[PBEsol] a single Cu adatom on Cu(111) with Mo in a quarter of its top layer (remark: the same calculation in r2SCAN+rVV10 missed its lab check on metal adatoms; the added element's arrangement is assumed): adatom binding energy relative to the free atom (negative = bound) = -3.271 eV